Computed values

hafnium titanium molybdenum nitride (Hf2TiMoN2) (Amm2, no. 38), (010) surface, 3.7-Å-thick slab
functional: HISS
workfunction: 3.71 eV

intermetallic CoNi3Cu2 (P4mm, no. 99), (110) surface, 7.0-Å-thick slab
functional: HSE06 hybrid DFT
remark: doubtful: the cells may be in different spin or electronic states, so their differences needn't come from the stated change
workfunction: 4.18 eV

HfAg3 (P4/nmm), (100) surface, 6.4 Å film
functional: r2SCAN meta-GGA
workfunction: 3.69 eV

intermetallic Ta8Nb3 (C2/m, no. 12), (100) surface, 7.7-Å-thick slab
functional: HSE06 hybrid DFT
workfunction: 3.84 eV